Computed values

crystal & symmetry & case & method & result \\
\hline
TiBiSe2 & P-6m2 & neutral Ti_Bi, 36-site supercell & LDA & electronic density of states near the Fermi level (within about 0.4 eV) 0.719 states/eV per atom; spin polarization P close to the Fermi level 1.87 %; largest local magnetic moment (spin contribution) 0.231 μB \\
Ti2Ir6B & P4/mmm & Fe_Ir (13-fold site), site fraction 1/24 & HISS & electronic density of states near the Fermi level (within about 0.4 eV) 0.229 states/eV per atom; spin polarization P close to the Fermi level 1.28 %; net magnetic moment of the simulation cell (spin only) 1.65 μB; largest local magnetic moment (spin contribution) 2.553 μB \\